Simulation summary

DFT-r2SCAN gives Mg2NiAu4 in I4/mmm a formation energy of -0.3 eV/atom.
HSEsol predicts that TaNb2Mo3 in P2/m has a volume of 16 Å³/atom.